Computed values

| crystal | theory | remark | log10 k_fwd (s⁻¹) at 200 °C | log10 k_fwd (s⁻¹) at 300 °C | log10 k_fwd (s⁻¹) at 400 °C | log10 k_b (s⁻¹ per site, unit coverages) at 300 °C |
|---|---|---|---|---|---|---|
| splitting of CH3CO* into co-products CH3* and CO* on the (321) face of molybdenum | harmonic transition-state theory on r2SCAN+rVV10//rev-vdW-DF2 | the same calculation in rev-vdW-DF2 missed its lab check on barriers | -0.4 | 2.0 | 3.8 | -3.8 |